Computed values

## C vacancy near the interface of a SiO<sub>2</sub> layer on 4H-SiC(1-100), in 4H-SiC, d = 2.0 Å from interface 1, site CN = 4 (Si)
DFT-HSE06 results
remark: one site in one model; the defect moves or rebonds away from this site; this method missed its lab check
transition level above valence band of 4H-SiC (+1/0): 1.99 eV
transition level below conduction band of 4H-SiC (+1/0): 1.15 eV
transition level above valence band of amorphous SiO2 (+1/0): 4.14 eV
transition level below conduction band of amorphous SiO2 (+1/0): 3.33 eV